Computed values

We ran harmonic transition-state theory on optB88-vdW//rev-vdW-DF2 on the decomposition of surface-bound MoO(OH)Cl2 to surface-bound MoO2Cl2 and hydrogen adatom on Mo(111) (remark: the same calculation in rev-vdW-DF2 missed its lab check on barriers) and found that its log10(k1/s⁻¹), forward step, T = 200 °C is 4.6, its log10(k1/s⁻¹), forward step, T = 300 °C is 6.1, its log10(k1/s⁻¹), forward step, T = 400 °C is 7.1 and its log10 kb (s⁻¹ per site, unit coverages) at 300 °C is 0.3.

We ran harmonic transition-state theory on r²SCAN+rVV10//rev-vdW-DF2 on decomposition of adsorbed Rh(CH2CHCH2)2(CH2CHCH) to adsorbed Rh(CH2CHCH2)2 and adsorbed CH2CHCH on the Rh(111) surface (remark: the same calculation in rev-vdW-DF2 missed its lab check on barriers; the saddle has no imaginary mode on a rigid slab; the slab's lower magnetic state isn't used) and found that its log10(k1/s⁻¹), forward step, T = 200 °C is 11.6, its log10(k1/s⁻¹), forward step, T = 300 °C is 11.9, its log10(k1/s⁻¹), forward step, T = 400 °C is 12.1 and its log10 kb (s⁻¹ per site, unit coverages) at 300 °C is 9.4.

When the reaction TiHCpCl2* + H* → TiCpCl2* + H2* on Al-terminated γ-TiAl(110) is calculated with harmonic transition-state theory on r²SCAN+rVV10//rev-vdW-DF2 (remark: the same calculation in rev-vdW-DF2 missed its lab check on barriers; the energy of spin polarization is rev-vdW-DF2's; only an estimate, as no saddle converged; the slab's lower magnetic state isn't used), the log10 of the forward rate constant in s⁻¹ at 200 °C, per site at unit coverages is 2.0, the log10 of the forward rate constant in s⁻¹ at 300 °C, per site at unit coverages is 3.9, the log10 of the forward rate constant in s⁻¹ at 400 °C, per site at unit coverages is 5.3 and the log10 kb (s⁻¹ per site, unit coverages) at 300 °C is 9.3.

We ran harmonic transition-state theory on optB88-vdW//rev-vdW-DF2 on the reaction SiH2CH2CHCH2* → CH2CHCH2* + SiH2* on Si-terminated NiSi2(111) (remark: the same calculation in rev-vdW-DF2 missed its lab check on barriers; no saddle, as the path falls straight to the products) and found that its log10(k1/s⁻¹), forward step, T = 200 °C is 2.8, its log10(k1/s⁻¹), forward step, T = 300 °C is 4.7, its log10(k1/s⁻¹), forward step, T = 400 °C is 6.1 and its log10 kb (s⁻¹ per site, unit coverages) at 300 °C is 7.5.

When AlO* + * → Al* + O* on Ru(0001), with * a surface site is calculated with harmonic transition-state theory on r²SCAN+rVV10//rev-vdW-DF2 (remark: the same calculation in rev-vdW-DF2 missed its lab check on barriers), the log10(k1/s⁻¹), forward step, T = 200 °C is 8.0, the log10(k1/s⁻¹), forward step, T = 300 °C is 8.8, the log10(k1/s⁻¹), forward step, T = 400 °C is 9.3 and the log10 kb (s⁻¹ per site, unit coverages) at 300 °C is 7.0.

When CH2CH(ads) → CH2C(ads) + H(ads) on Si-terminated TaSi2(10-12) is calculated with harmonic transition-state theory on RPBE//rev-vdW-DF2, the log10(k1/s⁻¹), forward step, T = 200 °C is 4.3, the log10(k1/s⁻¹), forward step, T = 300 °C is 5.8, the log10(k1/s⁻¹), forward step, T = 400 °C is 6.9 and the log10 kb (s⁻¹ per site, unit coverages) at 300 °C is 6.0.

When the elementary step CH3NC(CH3)NC* + O* → CH2NC(CH3)NC* + OH* on Ir(111) is calculated with harmonic transition-state theory on r²SCAN+rVV10//rev-vdW-DF2 (remark: the same calculation in rev-vdW-DF2 missed its lab check on barriers), the log10 of the forward rate constant in s⁻¹ at 200 °C, per site at unit coverages is 1.1, the log10 of the forward rate constant in s⁻¹ at 300 °C, per site at unit coverages is 3.1, the log10 of the forward rate constant in s⁻¹ at 400 °C, per site at unit coverages is 4.5 and the log10 kb (s⁻¹ per site, unit coverages) at 300 °C is 1.4.

We ran harmonic transition-state theory on rev-vdW-DF2 on the reaction Ni(tmeda)Cl2* → Ni(CH3N(CH3)CH2CHN(CH3)CH3)Cl2* + H* on Al/Ni-terminated NiAl(110) precovered with 12.2 Al per nm² (1.64 nm² cell, tmeda: tetramethylethylenediamine) (remark: this method missed its lab check on clean surfaces' barriers; an adsorbed state may be short-lived; it may split as it lands; the surface itself rearranges; only an estimate, as no saddle converged; may be too fast, as any rise to the separated fragments isn't counted) and found that its log10(k1/s⁻¹), forward step, T = 200 °C is 6.5, its log10(k1/s⁻¹), forward step, T = 300 °C is 7.8 and its log10(k1/s⁻¹), forward step, T = 400 °C is 8.7.

When Ta((CH3)3CN)(NH)* dissociation to Ta(NH)* + (CH3)3CN* on ε-TaN(10-11) (N-terminated) is calculated with harmonic transition-state theory on optB88-vdW//rev-vdW-DF2 (remark: the same calculation in rev-vdW-DF2 missed its lab check on barriers; the saddle has no imaginary mode on a rigid slab), the log10(k1/s⁻¹), forward step, T = 200 °C is -2.0, the log10(k1/s⁻¹), forward step, T = 300 °C is 0.5, the log10(k1/s⁻¹), forward step, T = 400 °C is 2.2 and the log10 kb (s⁻¹ per site, unit coverages) at 300 °C is -0.4.

We ran harmonic transition-state theory on optB88-vdW//rev-vdW-DF2 on decomposition of adsorbed CH3C(O)2CHC(CH3)O to adsorbed CH3C(CH)O and adsorbed CH3C(O)O on the Co(0001) surface (remark: the same calculation in rev-vdW-DF2 missed its lab check on barriers) and found that its log10(k1/s⁻¹), forward step, T = 200 °C is 9.4, its log10(k1/s⁻¹), forward step, T = 300 °C is 10.1, its log10(k1/s⁻¹), forward step, T = 400 °C is 10.6 and its log10 kb (s⁻¹ per site, unit coverages) at 300 °C is 1.6.

When the bond-breaking step that turns adsorbed Si3H8 into adsorbed SiH3SiHSiH3 plus hydrogen adatom on Co/Si-terminated CoSi(100) is calculated with harmonic transition-state theory on rev-vdW-DF2 (remark: this method missed its lab check on barriers; an adsorbate has partly split; it probably has a faster way to split; no saddle was found on the path), the log10(k1/s⁻¹), forward step, T = 200 °C is 11.0, the log10(k1/s⁻¹), forward step, T = 300 °C is 11.6 and the log10(k1/s⁻¹), forward step, T = 400 °C is 12.0.

We ran harmonic transition-state theory on r²SCAN+rVV10//rev-vdW-DF2 on the reaction Al(N(CH3)2)2(iPr-amd)* → Al(N(CH3)2)2* + iPr-amd* on Al-terminated θ-CuAl2(001) (iPr-amd: N,N'-diisopropylacetamidinate) (remark: the same calculation in rev-vdW-DF2 missed its lab check on barriers; the surface itself rearranges; a much lower path may exist; DFT didn't follow the whole path) and found that its log10(k1/s⁻¹), forward step, T = 200 °C is -11.5, its log10(k1/s⁻¹), forward step, T = 300 °C is -7.2, its log10(k1/s⁻¹), forward step, T = 400 °C is -4.1, its log10 kb (s⁻¹ per site, unit coverages) at 300 °C is -8.4 and its log10 of the reaction probability per incident gas molecule at 300 °C is -9.1.

When the elementary step CHCHCHCHCHO* + O* → CCHCHCHCHO* + OH* on Ni(111) is calculated with harmonic transition-state theory on RPBE//rev-vdW-DF2, the log10 of the forward rate constant in s⁻¹ at 200 °C, per site at unit coverages is -0.1, the log10 of the forward rate constant in s⁻¹ at 300 °C, per site at unit coverages is 2.2, the log10 of the forward rate constant in s⁻¹ at 400 °C, per site at unit coverages is 3.9 and the log10 kb (s⁻¹ per site, unit coverages) at 300 °C is 3.9.

When Al(CH3)2* + CoCl2* → Al(CH3)2Cl* + CoCl* on CoAl(110) (Al/Co termination) is calculated with harmonic transition-state theory on r²SCAN+rVV10//rev-vdW-DF2 (remark: the same calculation in rev-vdW-DF2 missed its lab check on barriers; the energy of spin polarization is rev-vdW-DF2's; the saddle has no imaginary mode on a rigid slab; close to its periodic image, so may depend on the cell's size; may be too high, as its change with spin is borrowed; a lower path, on which other bonds change too, may exist; the barrier may be too low, as DFT didn't follow the whole path; the slab's lower magnetic state isn't used), the log10 of the forward rate constant in s⁻¹ at 200 °C, per site at unit coverages is 5.8, the log10 of the forward rate constant in s⁻¹ at 300 °C, per site at unit coverages is 6.8 and the log10 of the forward rate constant in s⁻¹ at 400 °C, per site at unit coverages is 7.5.

When the bond-breaking step that turns adsorbed CHNH2 into adsorbed CHNH plus hydrogen adatom on Al/Sc-terminated Al3Sc(111) is calculated with harmonic transition-state theory on rev-vdW-DF2 (remark: this method missed its lab check on barriers), the log10(k1/s⁻¹), forward step, T = 200 °C is 2.8, the log10(k1/s⁻¹), forward step, T = 300 °C is 4.6, the log10(k1/s⁻¹), forward step, T = 400 °C is 6.0 and the log10 kb (s⁻¹ per site, unit coverages) at 300 °C is 1.5.

When *(CH3)3CN → *CH3C(CH2)(CH3)N + *H on t-MoSi2(112) (tetragonal phase, Si-terminated) is calculated with harmonic transition-state theory on rev-vdW-DF2 (remark: this method missed its lab check on barriers), the log10(k1/s⁻¹), forward step, T = 200 °C is -5.0, the log10(k1/s⁻¹), forward step, T = 300 °C is -1.9 and the log10(k1/s⁻¹), forward step, T = 400 °C is 0.3.

We ran harmonic transition-state theory on RPBE//rev-vdW-DF2 on the decomposition SiH3I* → SiH2I* + H* over Ni-terminated δ-Ni2Si(100), indexed with b < a < c (remark: it probably has a faster way to split) and found that its log10(k1/s⁻¹), forward step, T = 200 °C is 13.0, its log10(k1/s⁻¹), forward step, T = 300 °C is 13.0, its log10(k1/s⁻¹), forward step, T = 400 °C is 13.0 and its log10 of the reaction probability per incident gas molecule at 300 °C is 0.0.

We ran harmonic transition-state theory on RPBE//rev-vdW-DF2 on the reaction Mo(NH)* → MoN* + H* on Mo/N-terminated β-Mo2N(001) (remark: the program warned about an electronic state) and found that its log10(k1/s⁻¹), forward step, T = 200 °C is 4.8, its log10(k1/s⁻¹), forward step, T = 300 °C is 6.2 and its log10(k1/s⁻¹), forward step, T = 400 °C is 7.2.

When the reaction Ni(CH2CHCH2)2* → Ni(CH2CHCH2)(CH2CHCH)* + H* on Ni/Si-terminated NiSi(111) is calculated with harmonic transition-state theory on rev-vdW-DF2 (remark: this method missed its lab check on barriers), the log10(k1/s⁻¹), forward step, T = 200 °C is 1.9, the log10(k1/s⁻¹), forward step, T = 300 °C is 3.8, the log10(k1/s⁻¹), forward step, T = 400 °C is 5.2, the log10 kb (s⁻¹ per site, unit coverages) at 300 °C is -3.5 and the log10 of the reaction probability per incident gas molecule at 300 °C is 0.0.

We ran harmonic transition-state theory on optB88-vdW//rev-vdW-DF2 on the decomposition of surface-bound CH2CCH to surface-bound CHCCH and hydrogen adatom on W(110) (remark: the same calculation in rev-vdW-DF2 missed its lab check on barriers) and found that its log10(k1/s⁻¹), forward step, T = 200 °C is 3.6, its log10(k1/s⁻¹), forward step, T = 300 °C is 5.2, its log10(k1/s⁻¹), forward step, T = 400 °C is 6.4 and its log10 kb (s⁻¹ per site, unit coverages) at 300 °C is 3.3.

When the reaction C2H2* → CHC* + H* on Al/Ir-terminated IrAl(110) is calculated with harmonic transition-state theory on rev-vdW-DF2 (remark: this method missed its lab check on barriers), the log10(k1/s⁻¹), forward step, T = 200 °C is -2.4, the log10(k1/s⁻¹), forward step, T = 300 °C is 0.5, the log10(k1/s⁻¹), forward step, T = 400 °C is 2.6, the log10 kb (s⁻¹ per site, unit coverages) at 300 °C is 3.1 and the log10 of the reaction probability per incident gas molecule at 300 °C is 0.0.

We ran harmonic transition-state theory on rev-vdW-DF2 on the reaction CoCp(CO)* → Co(Cp)* + CO* on Si-terminated CoSi2(111) (remark: this method missed its lab check on barriers) and found that its log10(k1/s⁻¹), forward step, T = 200 °C is 8.0, its log10(k1/s⁻¹), forward step, T = 300 °C is 9.0, its log10(k1/s⁻¹), forward step, T = 400 °C is 9.7 and its log10 kb (s⁻¹ per site, unit coverages) at 300 °C is 0.7.

When the reaction AlCpCl2* → AlCl2* + (Cp)* on Al-terminated Al3Ti(110) is calculated with harmonic transition-state theory on optB88-vdW//rev-vdW-DF2 (remark: the same calculation in rev-vdW-DF2 missed its lab check on barriers; the saddle has no imaginary mode on a rigid slab), the log10(k1/s⁻¹), forward step, T = 200 °C is 7.6, the log10(k1/s⁻¹), forward step, T = 300 °C is 8.6, the log10(k1/s⁻¹), forward step, T = 400 °C is 9.2, the log10 kb (s⁻¹ per site, unit coverages) at 300 °C is 9.5 and the log10 of the reaction probability per incident gas molecule at 300 °C is 0.0.

We ran harmonic transition-state theory on r²SCAN+rVV10//rev-vdW-DF2 on the reaction AlFI2* → AlI2* + F* on Al-terminated Al3Ta(110) (remark: the same calculation in rev-vdW-DF2 missed its lab check on barriers) and found that its log10(k1/s⁻¹), forward step, T = 200 °C is 4.8, its log10(k1/s⁻¹), forward step, T = 300 °C is 6.3, its log10(k1/s⁻¹), forward step, T = 400 °C is 7.3, its log10 kb (s⁻¹ per site, unit coverages) at 300 °C is 12.4 and its log10 of the reaction probability per incident gas molecule at 300 °C is 0.0.

We ran harmonic transition-state theory on optB88-vdW//rev-vdW-DF2 on the reaction Nb(CH3)* → Nb(CH2)* + H* on Si-terminated NbSi2(10-12) (remark: the same calculation in rev-vdW-DF2 missed its lab check on barriers; the barrier may be too low, as DFT didn't follow the whole path) and found that its log10(k1/s⁻¹), forward step, T = 200 °C is -0.2, its log10(k1/s⁻¹), forward step, T = 300 °C is 1.8, its log10(k1/s⁻¹), forward step, T = 400 °C is 3.3 and its log10 kb (s⁻¹ per site, unit coverages) at 300 °C is 3.2.

When the bond-breaking step that turns adsorbed NH3 into adsorbed NH2 plus hydrogen adatom on N/Ti-terminated TiN(100) is calculated with harmonic transition-state theory on RPBE//rev-vdW-DF2, the log10(k1/s⁻¹), forward step, T = 200 °C is 1.9, the log10(k1/s⁻¹), forward step, T = 300 °C is 3.7, the log10(k1/s⁻¹), forward step, T = 400 °C is 4.9, the log10 kb (s⁻¹ per site, unit coverages) at 300 °C is 8.1 and the log10 of the reaction probability per incident gas molecule at 300 °C is -9.0.

We ran harmonic transition-state theory on r²SCAN+rVV10//rev-vdW-DF2 on Cl transfer from adsorbed CH3Cl to the Si/Ti-terminated C54-TiSi2(131) surface (unit cell with a < b < c) to give CH3* and Cl* (remark: the same calculation in rev-vdW-DF2 missed its lab check on barriers) and found that its log10(k1/s⁻¹), forward step, T = 200 °C is 8.7, its log10(k1/s⁻¹), forward step, T = 300 °C is 9.6, its log10(k1/s⁻¹), forward step, T = 400 °C is 10.3, its log10 kb (s⁻¹ per site, unit coverages) at 300 °C is -7.1 and its log10 of the reaction probability per incident gas molecule at 300 °C is 0.0.

We ran harmonic transition-state theory on rev-vdW-DF2 on the TiSi(210) surface reaction C2H2* → CHC* + H* (Si-terminated slab, cell edges b < c < a) (remark: this method missed its lab check on barriers) and found that its log10(k1/s⁻¹), forward step, T = 200 °C is 0.5, its log10(k1/s⁻¹), forward step, T = 300 °C is 2.8, its log10(k1/s⁻¹), forward step, T = 400 °C is 4.4, its log10 kb (s⁻¹ per site, unit coverages) at 300 °C is 7.0 and its log10 of the reaction probability per incident gas molecule at 300 °C is 0.0.

When the decomposition of surface-bound CH3O to surface-bound CH3 and oxygen adatom on Pt(111) is calculated with harmonic transition-state theory on r²SCAN+rVV10//rev-vdW-DF2 (remark: the same calculation in rev-vdW-DF2 missed its lab check on barriers), the log10(k1/s⁻¹), forward step, T = 200 °C is -2.2, the log10(k1/s⁻¹), forward step, T = 300 °C is 0.5, the log10(k1/s⁻¹), forward step, T = 400 °C is 2.4 and the log10 kb (s⁻¹ per site, unit coverages) at 300 °C is -3.5.

We ran harmonic transition-state theory on optB88-vdW//rev-vdW-DF2 on the reaction RuO4* → RuO3* + O* on Al-terminated RuAl(100) precovered with 4.7 C2H5 per nm² (1.07 nm² cell) (remark: the same calculation in rev-vdW-DF2 missed its lab check on clean surfaces' barriers; the layer rearranges into a higher form than its reference, and a lower one may exist; only an estimate, as no saddle converged; may be too fast, as any rise to the separated fragments isn't counted) and found that its log10(k1/s⁻¹), forward step, T = 200 °C is 10.9, its log10(k1/s⁻¹), forward step, T = 300 °C is 11.2, its log10(k1/s⁻¹), forward step, T = 400 °C is 11.4 and its log10 γ (reaction probability per gas-phase collision with the surface, no blocking by the layer, 300 °C) is 0.0.

When the CH3CH* → CH3C* + H* step on the Si-terminated IrSi(011) slab (axes b < a < c) is calculated with harmonic transition-state theory on RPBE//rev-vdW-DF2, the log10(k1/s⁻¹), forward step, T = 200 °C is 1.3, the log10(k1/s⁻¹), forward step, T = 300 °C is 3.4, the log10(k1/s⁻¹), forward step, T = 400 °C is 4.9 and the log10 kb (s⁻¹ per site, unit coverages) at 300 °C is 5.9.